DFT results

single-layer GeSe with the SnS-type structure, initially polar structure relaxed at +4% zigzag strain and fixed armchair cell length / HSE06 on r²SCAN+rVV10 geometries (remark: not checked against measurements) / calculated band-gap energy: 2.08 eV
orthorhombic tungsten aluminum boride (WAlB) (space group Cmcm) / r2SCAN meta-GGA (remark: not checked against measurements) / ρλ along the a axis at constant λ: 14.1 ×10⁻¹⁶ Ω m² / b-axis ρ₀λ figure of merit in the constant-mean-free-path approximation: 53.1 ×10⁻¹⁶ Ω m² / ρ₀λ product along c (constant mean free path approximation): 24.1 ×10⁻¹⁶ Ω m² / direction-averaged ρ₀λ product (constant mean free path approximation): 22.9 ×10⁻¹⁶ Ω m²